{"formula": "hexagonal germanium dioxide", "case": "substitutional Hf on the Ge site neighboring substitutional Al on the Ge site (Hf_Ge–Al_Ge), charge 0, spin 1/2, about C1 symmetry, nucleus: O with 1 Ge at 1.74 Å and 1 Al at 1.75 Å, 2.46 Å from the atom with the most spin", "xc": "DD-PBE0 on HSE06 geometries", "remark": "HSE06, which gave the structure, may spread the hole too far", "isotropic ¹⁷O hyperfine coupling a [MHz]": -33.2, "axial ¹⁷O hyperfine coupling b (A∥ = a + 2b) [MHz]": -34.4, "net spin on the atom (in its Voronoi cell) [electrons]": 0.200}
{"formula": "alpha-alumina", "case": "substitutional Hg on the Al site (Hg_Al), charge +1, spin 1, about C3 symmetry, nucleus: O with 3 Al at 1.87 to 2.03 Å and 1 Hg at 2.17 Å, 2.17 Å from the atom with the most spin, mean of 3 alike", "xc": "PBEsol on HSE06 geometries", "isotropic ¹⁷O hyperfine coupling a [MHz]": -16.9, "axial ¹⁷O hyperfine coupling b (A∥ = a + 2b) [MHz]": -19.5, "quadrupole coupling eQVzz/h of ¹⁷O [MHz]": -4.15, "net spin on the atom (in its Voronoi cell) [electrons]": 0.232}